Computed values

Crystal & Symmetry & System & Method & Remark & Formation enthalpy [eV] \\
\hline
CuAsSe2 & Pnma & point defect Cu_i^{0}, 32-atom cell, from the pure elements & DFT (LDA) & doubtful: it includes the strain energy of another functional's geometry & 0.5 \\